DFT results

hexagonal BO$_{3}$Y (P6$_{3}$22) by r2SCAN → total magnetic moment per atom 0.00 μB/atom
monoclinic AuCePt (C2/m) by r²SCAN+rVV10 (remark: the magnetic order is undecided) → total magnetic moment per atom 0.00 μB/atom
cubic BInTm$_{3}$ (Pm-3m) by r2SCAN (remark: 4f moments left out) → total magnetic moment per atom 0.00 μB/atom
monoclinic BiGdI$_{6}$Li$_{2}$ (P2$_{1}$/m) by r²SCAN+D4 (remark: the magnetic order is undecided) → total magnetic moment per atom 0.00 μB/atom
orthorhombic CsFeO$_{4}$Ti (Ima2) by r2SCAN → total magnetic moment per atom 0.00 μB/atom
CoF2 (P42/mnm) by r²SCAN+rVV10 → total magnetic moment per atom 0.00 μB/atom
cubic Hf$_{6}$Pt$_{16}$Si$_{7}$ (Fm-3m) by r2SCAN → total magnetic moment per atom 0.00 μB/atom
triclinic F$_{13}$Mo$_{3}$Sn$_{2}$ (P-1) by PBE → total magnetic moment per atom 0.00 μB/atom
hexagonal GeSc$_{6}$Zr (P-6m2) by r2SCAN → total magnetic moment per atom 0.34 μB/atom
orthorhombic CuSbTi (Cmcm) by r2SCAN → total magnetic moment per atom 0.00 μB/atom
CsPbBr3 (P4/mbm) by HSEsol → total magnetic moment per atom 0.00 μB/atom
Hg2FeF5 (I-4) by r2SCAN → total magnetic moment per atom 0.62 μB/atom
monoclinic Mn$_{2}$S$_{3}$Zn (Cm) by r²SCAN+rVV10 → total magnetic moment per atom 0.00 μB/atom
LiCuSnF6 (R3) by r2SCAN → total magnetic moment per atom 0.00 μB/atom
monoclinic Ga$_{2}$Na$_{2}$Se$_{3}$ (C2/m) by r2SCAN → total magnetic moment per atom 0.00 μB/atom
tetragonal AlBeNb$_{2}$V$_{4}$ (P4/mmm) by r2SCAN → total magnetic moment per atom 0.00 μB/atom
Nb4Ru2C (P4/mmm) by r²SCAN+rVV10 → total magnetic moment per atom 0.00 μB/atom
HMn₂O₄ (Pmn2₁, orthorhombic) by r²SCAN+U → total magnetic moment per atom 1.00 μB/atom
triclinic BrCl$_{4}$Ge (P1) by r²SCAN+D4 → total magnetic moment per atom 0.00 μB/atom
orthorhombic LiSbYb (Pnma) by r2SCAN → total magnetic moment per atom 0.00 μB/atom
WOs8Pd (Amm2) by r2SCAN → total magnetic moment per atom 0.00 μB/atom
monoclinic Fe$_{2}$Na$_{2}$NiO$_{5}$ (P2/m) by r²SCAN+U (remark: the magnetic order is undecided) → total magnetic moment per atom 0.50 μB/atom
CsAuUSe3 (Cmcm) by r²SCAN+rVV10 (remark: the magnetic order is undecided) → total magnetic moment per atom 0.33 μB/atom
GaPO4 (C2/m) by PBE → total magnetic moment per atom 0.00 μB/atom